First-principles data

adsorbate-free Ir(111), surface Ir atom (bonded to 9 Ir, and to C and Ru of the adsorbate; level with the adsorbate-free surface's top heavy atom) beside reacted Ru(EtCp)2 (split into C14H17Ru (on Ir) and H (on Ir)), adsorbed at an areal density of 0.98/nm² by PBEsol ΔSCF on r²SCAN+rVV10 geometries (remark: its lab check passed, but had no case like this; other products may be lower) => Ir 4f7/2 binding energy (referenced to the Fermi level, calibrated to one measured line) 60.64 eV, binding energy offset of the iridium 4f7/2 photoemission peak from the substrate's own peak -0.17 eV